Computed values

| Formula | Symmetry | Case | Method | Remark | Result |
|---|---|---|---|---|---|
| (111)-oriented CoSi2 with a bare surface ending in the atomic planes Si, Co, Si | - | C atom (bonded to 2 F and C, and to Si of the surface; one of 2 alike) of intact adsorbed hexafluorobutadiene, areal coverage of 0.91 per square nanometer | r2SCAN ΔSCF on r2SCAN+rVV10 geometries | not checked against measurements; at best metastable, as a reacted form is lower | core-level C 1s binding-energy shift (relative to C bonded to 2 F and C in gaseous C4F6, after adding the adsorbate-free surface's work function) -2.81 eV; initial-state part of the C 1s shift (relative to C bonded to 2 F and C in gaseous C4F6, after adding the adsorbate-free surface's work function) -0.29 eV; final-state (screening) part of the C 1s shift (relative to C bonded to 2 F and C in gaseous C4F6, after adding the adsorbate-free surface's work function) -2.52 eV |
| Cu | Fm-3m, No. 225 | O_i–P_Cu defect pair, 108-site cell, d_pair = 3.98 Å, 1 host neighbor in common, CN(O–Cu) = 6 | PBEsol on rescaled r2SCAN geometries | not checked against measurements; may not be converged with the k-mesh | binding energy (positive if they attract) -0.006 eV |